First-principles data

F on C's site next to a vacancy of C in 4H-SiC in P63mc (4H polytype, charge 0, spin 1/2, on the quasi-cubic site of C and the quasi-cubic site of C, about C1 symmetry, nucleus: F with 2 Si at 1.80 to 1.86 Å, part of the defect, 2.57 Å from the atom with the most spin) was studied in hybrid DFT (HSE06), where its net spin on the atom (in its Voronoi cell) equals 0.101 electrons, its net s spin on the atom (in its PAW sphere) equals 0.012 electrons and its net p spin on the atom (in its PAW sphere) equals 0.017 electrons.
A nearest-neighbor Pd_{Si}–H_{i} pair in diamond cubic elemental silicon (charge 0, spin 1/2, about C1 symmetry, nucleus: Si with 1 H at 1.70 Å, 3 Si at 2.32 to 2.37 Å and 1 Pd at 2.44 Å, 4.04 Å from the atom with the most spin) was studied in DD-PBE0 on HSE06 geometries, where its net spin on the atom (in its Voronoi cell) equals 0.080 electrons.
A nearest-neighbor N_{O}–Si_{Hf} pair in monoclinic hafnium(IV) oxide (charge +2, spin 1/2, on the O site with 3 Hf at a mean 2.08 Å, about C1 symmetry, nucleus: Si with 4 O at 1.71 to 1.78 Å and 1 N at 1.82 Å, part of the defect, 1.82 Å from the atom with the most spin) was studied in hybrid DFT (HSE06), where its net spin on the atom (in its Voronoi cell) equals -0.003 electrons, its net s spin on the atom (in its PAW sphere) equals -0.003 electrons, its net p spin on the atom (in its PAW sphere) equals -0.005 electrons and its net d spin on the atom (in its PAW sphere) equals 0.002 electrons.
A vacancy of Si next to interstitial O in β-Si3N4 in P63/m (charge -3, spin 1/2, about Cs symmetry, nucleus: Si with 4 N at 1.72 to 1.74 Å, 4.1 Å from the atom with the most spin, mean of 2 alike) was studied in r2SCAN on HSE06 geometries, where its net spin on the atom (in its Voronoi cell) equals 0.001 electrons.